Calculated properties

| formula | symmetry | system | method | remark | result |
|---|---|---|---|---|---|
| reaction Rh(EtCp)(cod)* → Rh(cyclo[CH2CH2CHCHCH2CHCHCH])(EtCp)* + H* on Rh(111) precovered with 1.3 (EtCp) per nm² | - | 1.57 nm² cell, cod: 1,5-cyclooctadiene | harmonic transition-state theory on RPBE//rev-vdW-DF2 | may be too fast, as any rise to the separated fragments isn't counted; the reactant is unbound in this method, so this means little | log10(k<sub>1</sub>/s⁻¹), forward step, T = 200 °C 0.9; log10(k<sub>1</sub>/s⁻¹), forward step, T = 300 °C 2.9; log10(k<sub>1</sub>/s⁻¹), forward step, T = 400 °C 4.4 |
| In-Ga-O in the amorphous phase (In:Ga at. ratio 1:5) | - | O atom (bonded to 1 In and 2 Ga; 3.45 Å from the defect) at an O vacancy (charge 0; the missing O was bonded to 1 In and 2 Ga; nearest metals Ga at 1.6 Å, Ga at 2.1 Å, In at 2.2 Å, Ga at 3.0 Å and Ga at 3.3 Å) | r²SCAN | not checked against measurements; a learned potential made the glass; with the core hole its sign may differ | initial-state O 1s binding energy relative to the average for oxygen in the defect-free film -0.02 eV; initial-state oxygen 1s core-electron binding energy minus that of the same atom without the defect -0.23 eV |
| TiN(111), with a full layer of F in the places of the next N | - | band of the symmetric Ti-F stretch of F bonded to three Ti (the higher in wavenumber of 2 such; one mode per cell), 0.9 nm² cell | r2SCAN+rVV10 | an idealized termination | mean length of the bonds involved in the stretch 2.129 Å; Cartesian interatomic force constant along the bond 4.0 eV/Å² |
| trimolybdenum silicide (Mo<sub>3</sub>Si) | Pm-3n, no. 223 | freestanding (110) thin film (t = 1.12 nm), 13 atomic layers, both faces Si-terminated | r²SCAN | - | relaxed interlayer distance between layers 1 and 2 from the top 0.554 Å; relaxed interlayer distance between layers 2 and 3 from the top 0.957 Å; relaxed interlayer distance between layers 3 and 4 from the top 0.849 Å |
| reaction Mo(CH2CHCH2)Cp(CO)2* + O* → MoCp(CO)2* + CH2CH(CH2)O* on Mo(110) precovered with 9.1 O per nm² | - | 1.75 nm² cell | harmonic transition-state theory on RPBE//rev-vdW-DF2 | the barrier may be too high, as the path starts above the reactants' lowest state; the layer rearranges into a higher form than its reference, and a lower one may exist; the barrier may be too low, as DFT didn't follow the whole path; DFT didn't follow the whole path; may be too fast, as any rise to the separated fragments isn't counted | lg(k<sub>f</sub>/s⁻¹) at 200 °C, site-normalised, unit coverages -11.3; lg(k<sub>f</sub>/s⁻¹) at 300 °C, site-normalised, unit coverages -7.2; lg(k<sub>f</sub>/s⁻¹) at 400 °C, site-normalised, unit coverages -4.3 |
| PbF<sub>2</sub> (β polymorph), (111) surface | - | reaction Pb* + F* + HNMe2(g) → Pb(NMe2)* + HF(g) at a top Pb atom (originally bonded to 7 F), 1.35 nm² cell | r2SCAN+rVV10 | not checked against measurements; may include a rearrangement of the surface | reaction energy of the ligand uptake step 1.50 eV |
| β-phase Si<sub>3</sub>N<sub>4</sub>(0001) with mixed surface termination, 6.0 NH<sub>2</sub> plus 6.0 NH per nm² | - | etch step (*N)2(*NH)SiF + HF(g) + H2O(g) → (*N)(*NH)SiF2 + *NH + H2O(g) (HF breaking the Si-N back bond (to *N), with H2O as the proton's relay), 1.50 nm² cell | HSE06-D3(BJ)//r2SCAN+rVV10 | r2SCAN+rVV10 missed its lab check on barriers; a barrierless path may exist; a higher saddle may lie on the way; the saddle covers only a later part of the step; the saddle covers only part of the step | reverse activation barrier relative to the adsorbed products 0.32 eV |
| gas-phase dissociation Si(OMe)3(Me-amd)⁻ → Si(OMe)2(Me-amd) + OCH3⁻ | - | Me-amd: N,N'-dimethylacetamidinato | ωB97M-V//ωB97X-D3(BJ) | not checked against measurements; the ion is at best metastable; a dipole-bound anion wouldn't show in this basis | D(0 K) 2.67 eV |
| aluminum nitride (AlN) | - | complex of a Ge-for-Al substitution and the N vacancy, net spin 0 μB at charge -2 and 1 μB at charge -3 | r²SCAN | such energies were too low in their lab check | vertical optical ionization energy, electron to the conduction band, initial charge state -3 1.51 eV; vertical photoluminescence energy for hole capture at charge -3 3.39 eV |
| Sr/Mo co-substituted ZrO<sub>2</sub> (monoclinic, P21/c) with cation fractions of 3.12% and 3.12%, respectively | - | stress-free, one quasi-random Zr30SrMoO64 cell | r2SCAN+rVV10 | - | average QTAIM atomic charge of O -1.32 e |
| gaseous CuBr2 | - | name: copper dibromide | PBE0-D3(BJ)//ωB97X-D3(BJ) | the double hybrid and the other functionals disagree | EA_adiab 3.92 eV |
| boundary diffusion of O along the commensurate (coincidence) Rh(111)/3C-SiC(111) interface, Si termination | - | matched at 4:3 surface cells, rotated by 30°, SiC strained by 0.7% and 0.7% | RPBE | the same calculation in r2SCAN missed its lab check; an idealized interface | segregation energy from the energetically most favorable site in bulk rhodium (negative if exothermic) -1.86 eV |
| bare (0001)-oriented cobalt surface | - | surface Co atom (bonded to 9 Co, and to C and Al of the adsorbate; 0.1 Å above the adsorbate-free surface's top heavy atom) beside intact adsorbed AlMe2Cl, coverage 1.19 per nm² | PBEsol ΔSCF on r2SCAN+rVV10 geometries | its lab check passed, but had no case like this; partly dissociated, with a bond stretched by over 18%; its calibration, in a metal, may not carry over; at best metastable, as a reacted form is lower; about the mean of a spin-split line | Co 2p3/2 core-level binding energy relative to E<sub>F</sub> (calibrated against one experimental peak) 778.32 eV |
| bare Ru(0001) | - | band of the O-C stretch of CH3 bonded to O (one mode per cell) at the reacting site before the step OMe* + H* → MeOH (earlier: MeOH dissociates at a bond to H), 1.0 nm² cell | GGA-PBEsol | not checked against measurements | infrared intensity I<sub>⊥</sub> (per cell, field perpendicular to the surface plane) 46 km/mol |
| amorphous In-Ga oxide (In:Ga = 2:1) | - | O atom (bonded to 1 In and 2 Ga at 1.83 to 2.15 Å), defect-free, quenched sample 8 | HSE06 on r2SCAN geometries | such values missed their lab check; a learned potential made the glass | oxygen-17 quadrupolar coupling C_Q 5.56 MHz |
| boron nitride (BN) | F-43m, no. 216 | complex of a Be-for-B substitution and the B vacancy, in its lowest form at each charge | DD-r2SCAN | the pair may not be bound; not checked against measurements | (−1/−2) double acceptor level above the valence band 3.15 eV; pressure coefficient of the (-1/-2) transition level relative to the valence band maximum 5 meV/GPa; pressure dependence of the (-1/-2) level depth below E<sub>C</sub>, d(E<sub>C</sub> − E<sub>T</sub>)/dP -1 meV/GPa |
| germanium (Ge) | - | substitutional Au impurity, at the measured lattice, charge -2, spin 1/2, about Cs symmetry, nucleus: Ge with 4 Ge at 2.43 to 2.46 Å, 6.12 Å from the atom with the most spin | DD-PBE0 on HSE06 geometries | sensitive to the k-mesh; the isotropic part lacks core polarization | isotropic ⁷³Ge hyperfine constant -7.21 MHz; ⁷³Ge anisotropic hf coupling A<sub>aniso</sub> (A∥ = A<sub>iso</sub> + 2A_aniso) -0.90 MHz |
| Ta-doped ZnO (P63mc, 6.25% of Zn sites substituted, 2.6×10²¹ cm⁻³) | - | periodic array of neutral dopants, at the undoped r2SCAN lattice, site symmetry 1, no spin-orbit coupling | HSE06 on r2SCAN geometries | not checked against measurements; the host is distorted throughout the cell; another form is close in energy, and other methods may prefer it; its carriers are neither clearly free nor bound | average energy above the valence band maximum of the Ta d level in the conduction band 5.60 eV; E<sub>min</sub> − E<sub>VBM</sub> for the Ta d level in the conduction band 4.64 eV; maximum energy of the Ta d band within the conduction band (VBM = 0) 6.62 eV; electron occupancy of the resonant Ta d level in the CB 0.0 %; weight on the Ta site of the Ta d level in the CB 50 % |
| the aqueous cleavage of the Si-N bond of SiF2-NH in the ring SiF2NH(SiH2NH) (a cluster model of silicon nitride) by HF | - | 3 further explicit waters, etchant at 1 mol/L, associative path | ωB97M-V/SMD//B3LYP-D4 | this method missed its lab check | electronic energy ΔE of the product complex referenced to the free reactants -209.0 kJ mol⁻¹ |
| α-beryllium oxide | - | H in an interstitial position, net spin 1 μB at charge 0 and 0 μB at charge -1 | DD-r2SCAN | one charge is never the lowest (negative U); such values missed their lab check | free-to-bound emission linewidth at 0 K (electron capture in charge state 0) 1.15 eV; emission FWHM at 0 K for hole capture in charge state -1 1.15 eV |
| reaction IrF<sub>2</sub>* + H* → IrF* + HF* on the Ir(100) surface | - | - | rev-vdW-DF2 | this method puts whole depositions too far uphill | reaction energy with each species adsorbed separately -0.21 eV |
| silicon vacancy close to the interface between an Al<sub>2</sub>O<sub>3</sub> overlayer and 4H-SiC(0001) | - | 3.3 Å into the 4H-SiC from interface 1, the Si face, (0001), of 4H-SiC against Al2O3, at a site bonded to 4 C | HSE | one site in one model; this method missed its lab check | isotropic C-13 HFC of the atom with the most spin, q = -2 67.8 MHz |
| MoBr/MoSi<sub>2</sub>(10-11) (hexagonal phase, Si termination) | - | - | r2SCAN+rVV10//rev-vdW-DF2 | the same calculation in rev-vdW-DF2 missed its lab check | formation energy w.r.t. Mo(s) + HBr(g) + H<sub>2</sub>(g) -1.33 eV |
| bare WC(0001), ending in W | - | ordered monolayer of the phosphonic acid C18H39O3P (R-PO(OH)2 → RPO3H* + ½ H2, R = octadecyl), 3.9 molecules per nm², 2 per cell | rev-vdW-DF2 | this kind of calculation missed its lab check; such changes were mostly too negative | Φ<sub>coated</sub> − Φ<sub>uncoated</sub> -2.82 eV |
| Al2O3 on As-terminated In0.5Ga0.5As(001) | - | added S atom (bonded to 1 As at 2.39 Å, 1 Ga at 2.52 Å and 1 In at 2.54 Å; 1.3 Å into the In0.5Ga0.5As from the interface) at an As dangling bond (backed by one As, one Ga and one In) with S in place of the As (charge 0; 1.3 Å into the In0.5Ga0.5As from the interface) in a stack | PBEsol ΔSCF on HSE06 geometries | atoms' shifts narrowly missed their lab check; one small model of the interface; the alloy is an ordered stand-in | sulfur 2p3/2 core-electron binding energy (ref. In<sub>0.5</sub>Ga<sub>0.5</sub>As VBM, single-line experimental calibration) 161.84 eV |
| Hf<sub>0.5</sub>Zr<sub>0.5</sub>O<sub>2</sub> (polar orthorhombic, Pca2_1) co-doped with Al on 6.25% and Ti on 3.12% of cation sites, with charge-compensating vacancies on 1.56% of the O sublattice | - | stress-free, one quasi-random Zr15Hf14Al2TiO63 cell | r2SCAN+rVV10 | - | crystal volume per cation-sublattice site 33.14 Å³; mean polar shift of the anions from ideal fluorite positions 0.228 Å |
| GaN (wurtzite), Li content 2.08% and Hf content 4.17% of cation sites | - | stress-free, one quasi-random Ga45Hf2LiN48 cell, lowest unconstrained path found for polarization reversal in 48 formula units | HSE06 on r2SCAN+rVV10 geometries | - | calculated energy band gap (at the transition state) 2.81 eV |
| monoclinic zirconia | P2<sub>1</sub>/c, no. 14 | As-for-O substitution, on the O site with 3 Zr neighbours at a mean 2.09 Å, net spin 0 μB at charge +1 and 1 μB at charge 0, in a metastable form at charge +1 | r2SCAN + one-dimensional multiphonon theory with HSE06 coupling | it has rearranged away from the named sites; a lower electronic state was found; one charge is never the lowest (negative U); the carrier changes its orbital on the way; the host also self-traps holes; such values missed their lab check badly, and real capture can be far faster | σ<sub>p</sub> (direct multiphonon, 300 K, q = 0) 8.3e-21 cm² |
| a-InGaZnO<sub>4</sub> (low density, 5.24 g/cc) | - | In atom (bonded to 5 O; 3.31 Å from the defect) at an O vacancy with one H 2.5 Å away (charge -1; as H on metal; the missing O was bonded to 1 In and 2 Zn; the metals nearest to the vacant site are Zn at 1.2 Å, In at 1.9 Å, Zn at 2.8 Å, Ga at 3.1 Å and Ga at 3.4 Å) | r²SCAN | not checked against measurements; a learned potential made the glass; metals trap two of the electrons, and in HSE06 such forms are almost never as stable as charge +1; without the cell's charged background, about 0.2 eV higher per unit of positive charge; with the core hole its sign may differ | initial-state In 1s binding energy relative to the average for indium in the defect-free film -0.09 eV; initial-state indium 1s core-electron binding energy minus that of the same atom without the defect -0.12 eV |
| AlTiN<sub>2</sub> | I4<sub>1</sub>/amd, no. 141 | V_N–He complex, He next to 2 Ti and 1 Al and 3 N | r²SCAN | rough, from a coarse k-mesh | defect relaxation volume 4.2 Å³ |
| nitrogen-vacancy–fluorine complex near the interface of Al<sub>2</sub>O<sub>3</sub>-capped GaN(0001) | - | 4.1 Å into the GaN from interface 1, the Ga face, (0001), of GaN against Al2O3 | HSE | one site in one model | total spin magnetic moment (q = 0) 0.00 μ_B; d(F–Ga), shortest bond of the F atom, q = 0 1.904 Å; net atomic charge on the F atom from IAO population analysis, charge state 0 -0.45 e |
| hydroxylated α-Al2O3(0001), with 15.3 bridging OH per nm² | - | band of the symmetric Mo-Cl stretch of Cl bonded to Mo (mixed with the motion of the slab's own bonds; one mode per cell) at the reacting site before the step O-MoCl4* + H2O → O-MoCl3(OH)* + HCl (earlier: MoCl5 binds at O-H and loses Cl as HCl), 1.4 nm² cell | rev-vdW-DF2 | not checked against measurements; less sure, as it couples to atoms that were held | infrared intensity I<sub>⊥</sub> (per cell, field perpendicular to the surface plane) 20 km/mol |